Simulation summary

According to hybrid DFT (HSE06), C occupying one Si site near the interface between (1-100)-oriented 4H-SiC and its SiO2 overlayer (2.8 Å inside the 4H-SiC as measured from interface 1, site with 4 bonds to C) (remark: one site in one model; shallow levels aren't counted) has a stable charge state across the 4H-SiC band gap of 0.00 e.